First-principles data

With HISS, we obtain for the (10-10) face of AuCa6Sb2 [P-62m, no. 189] (7.1 Å slab) a density of states within about 0.2 eV of the Fermi level of 0.522 states/eV per atom.
Calculations on VY2AsO8 [I-4m2, no. 119] with GGA-PBEsol yield a mean electronic relative permittivity of 3.970, a long-wavelength refractive index (mean over directions) of 1.992 and a birefringence (extraordinary less ordinary index) of 0.182.
With HSEsol, we obtain for the point defect Ta_Pd in face-centered cubic palladium (dopant: Ta, 6.25%) a density of states within about 0.4 eV of the Fermi level of 0.864 states/eV per atom.
Calculations on the (1 0 1) face of Rb2TeCl2Br4 [I4/m, no. 87] (18.3 Å slab) with HSEsol+SOC (remark: doubtful: it includes the strain energy of another functional's geometry) yield a surface energy of 0.04 J/m2.
With SevenNet-l3i5 (machine-learned potential), we obtain for Pd3MoSe8 [R-3, no. 148] a formation energy of -0.26 eV/atom.
Calculations on Bi2AsTe [R-3m, no. 166] with GGA-PBEsol yield a volume of 29.2 Å³/atom.
Calculations on the point defect V_Ag (q = 0) in Ag2PtBa4 [P-1, no. 2] (35-site supercell) with r²SCAN yield a density of states within about 0.4 eV of the Fermi level of 0.618 states/eV per atom.
With TPSS, we obtain for the (0 1 0) face of BiOsSe [P2_1/c, no. 14] (6.4 Å slab) (remark: doubtful: it includes the strain energy of another functional's geometry) a surface energy of 0.91 J/m2.
Calculations on the (0 0 1) face of Al4FeLa [Pmma, no. 51] (6.9 Å slab) with HSE yield a calculated band gap of 0.00 eV.
Calculations on the (100) surface of V5Al [Cmmm] (4.3 Å film) with r2SCAN+D3(BJ)-ATM yield a work function of 4.86 eV.
With r2SCAN+SOC, we obtain for Ga5RhZr3 [P-62m, no. 189] a density of states within about 0.2 eV of the Fermi level of 0.357 states/eV per atom.
With rVV10, we obtain for InSbTe2 [P2_1/m, no. 11] a volume of 33.4 Å³/atom.
Calculations on a neutral C interstitial in Ag2In6Sn [Cm] (27-atom cell, from the pure elements) with r²SCAN yield a formation energy of 2.51 eV.
Calculations on the (0 0 1) face of vanadium(III) oxyfluoride (VOF) [P4_12_12, no. 92] (12.1 Å slab) with HISS yield a net magnetic moment of 0.67 μB/atom.
Calculations on AlGe9Si2 [P1, no. 1] (dopants close together) with r²SCAN yield a lattice constant a of 7.927 Å, a lattice constant b of 8.007 Å, a lattice constant c of 10.63 Å and a shortest distance between the two Al atoms of 2.608 Å.
Calculations on VRh7 [Fm-3m] with r2SCAN+SOC yield a density of states within about 0.4 eV of the Fermi level of 1.053 states/eV per atom.